{"formula": "trigonal TaNbC", "sg": "No. 156", "case": "substitutional W on the Nb site (WNb), site fraction 1/9", "xc": "r²SCAN", "ΔE_sub [eV]": 0.78}
{"formula": "hexagonal SrAlSi", "sg": "No. 187", "case": "substitutional Ga on the Al site (GaAl), site fraction 1/8", "xc": "SevenNet-l3i5 (machine-learned potential)", "ΔE_sub [eV]": -0.15}
{"formula": "rhombohedral InGaTe2", "sg": "No. 166", "case": "substitutional Cd on the In site (CdIn), site fraction 1/13", "xc": "PET-MAD-S 1.6 (machine-learned potential)", "ΔE_sub [eV]": -0.08}
{"formula": "Mo2SSe2Te", "sg": "P3m1", "case": "Br substituting for Se (site 1 of 2), 1 in 8", "xc": "MACE-MPA-0 (machine-learned potential)", "remark": "doubtful: it includes the strain energy of another functional's geometry", "ΔE_sub [eV]": 0.67}
{"formula": "trigonal ZrPCl", "sg": "No. 156", "case": "substitutional Se on the Cl site (SeCl), +2.4% (0001) epitaxial strain, dopant fraction 1/9", "xc": "optB88-vdW", "remark": "doubtful: it includes the strain energy of another functional's geometry", "ΔE_sub [eV]": 1.87}
{"formula": "InGaAl2O6", "sg": "R3", "case": "Cd substituting for In, 1 in 4", "xc": "GGA-PBE", "ΔE_sub [eV]": 2.94}
{"formula": "YAl2Ge2", "sg": "P-3m1", "case": "Si substituting for Ge, 1 in 12", "xc": "GGA-PBEsol", "remark": "doubtful: it includes the strain energy of another functional's geometry", "ΔE_sub [eV]": 0.11}
{"formula": "rhombohedral VTaC2", "sg": "No. 166", "case": "substitutional W on the Ta site (W_Ta), site fraction 1/7", "xc": "MACE-MPA-0 (machine-learned potential)", "ΔE_sub [eV]": 1.48}
{"formula": "trigonal Cd2MnS3", "sg": "No. 156", "case": "substitutional Cl on the S site (ClS) (next to 3 Cd and 1 Mn), site fraction 1/12", "xc": "MACE-MPA-0 (machine-learned potential)", "remark": "not the ground state", "ΔE_sub [eV]": -0.23}
{"formula": "CuNiS2", "sg": "P3m1", "case": "Pt substituting for Ni (site 3 of 3), 1 in 9", "xc": "GGA-PBE", "remark": "doubtful: it includes the strain energy of another functional's geometry", "ΔE_sub [eV]": 0.43}
{"formula": "rutile stannic oxide", "sg": "No. 136", "case": "substitutional Bi on the Sn site (BiSn), +3% (001) epitaxial strain, dopant fraction 1/8", "xc": "r²SCAN", "remark": "doubtful: it includes the strain energy of another functional's geometry", "ΔE_sub [eV]": 3.07}
{"formula": "stannite Cu2CdSnS4", "sg": "I-42m", "case": "N substituting for S, 1 in 16", "xc": "r2SCAN+SOC", "remark": "doubtful: it includes the strain energy of another functional's geometry", "ΔE_sub [eV]": 2.57}
{"formula": "B1 hafnium mononitride", "case": "substitutional S on the N site (SN), site fraction 1/16", "xc": "GGA-PBEsol", "ΔE_sub [eV]": 2.89}
{"formula": "WMo3S4Te4", "sg": "P3m1", "case": "Re substituting for Mo (site 1 of 3), 1 in 9", "xc": "LDA", "remark": "doubtful: it includes the strain energy of another functional's geometry", "ΔE_sub [eV]": 1.54}
{"formula": "orthorhombic Hf3ZrO8", "sg": "No. 25", "case": "substitutional Cl on the O site (ClO) (site 6 of 6), site fraction 1/16", "xc": "GGA-PBEsol", "remark": "doubtful: it includes the strain energy of another functional's geometry", "ΔE_sub [eV]": 5.16}
{"formula": "orthorhombic monostrontium ruthenate (SrRuO3)", "sg": "No. 74", "case": "substitutional Ca on the Sr site (CaSr), site fraction 1/6", "xc": "LDA", "remark": "doubtful: it includes the strain energy of another functional's geometry", "ΔE_sub [eV]": 0.15}
{"formula": "rhombohedral GaIn3O6", "sg": "No. 146", "case": "substitutional Si on the Ga site (SiGa), site fraction 1/4", "xc": "GGA-PBE", "remark": "doubtful: it includes the strain energy of another functional's geometry", "ΔE_sub [eV]": -1.27}
{"formula": "tetragonal CoNiSn4", "sg": "No. 123", "case": "substitutional Ag on the Ni site (AgNi), site fraction 1/4", "xc": "r²SCAN", "remark": "doubtful: it includes the strain energy of another functional's geometry", "ΔE_sub [eV]": 1.23}
{"formula": "tetragonal IrPtO4", "sg": "No. 113", "case": "substitutional N on the O site (NO) (next to 1 Ir and 2 Pt), site fraction 1/16", "xc": "GGA-PBE", "ΔE_sub [eV]": 1.87}
{"formula": "cubic RbCsPtI6", "sg": "No. 216", "case": "substitutional Ba on the Rb site (BaRb), site fraction 1/4", "xc": "rev-vdW-DF2", "remark": "doubtful", "ΔE_sub [eV]": -1.91}
{"formula": "hexagonal InGa2N3", "sg": "No. 186", "case": "substitutional Pb on the In site (PbIn), site fraction 1/6", "xc": "GGA-PBEsol", "ΔE_sub [eV]": 2.27}
{"formula": "Ga6PNAs3Sb", "sg": "P1", "case": "Ge substituting for As (site 3 of 3), 1 in 12", "xc": "MACE-MPA-0 (machine-learned potential)", "ΔE_sub [eV]": 0.88}
{"formula": "tetragonal In2AsSb", "sg": "No. 115", "case": "substitutional Te on the As site (TeAs), site fraction 1/8", "xc": "PET-OMat-S (machine-learned potential)", "ΔE_sub [eV]": -0.31}
{"formula": "ZrMo2", "sg": "I41/amd", "case": "Ti substituting for Zr, under -0.8% of biaxial strain in the (001) plane, 1 in 8", "xc": "rev-vdW-DF2", "remark": "doubtful: it includes the strain energy of another functional's geometry", "ΔE_sub [eV]": 0.51}